Simulation summary

Formula; Symmetry; Functional; Result
α-Zr; P63/mmc; EAM (force field); lowest ω_opt(Γ) (< 0 if imaginary) 81.28 cm⁻¹
W2VN3; P-6m2; DFT (PBEsol); "lowest ω_opt(Γ) (< 0 if imaginary) 106.3 cm⁻¹; phonon contribution to the c-axis resistivity at 300 K 19.89 μΩ·cm; electron-phonon coupling strength λ 0.755; electron mean free path at 300 K 3.875 nm"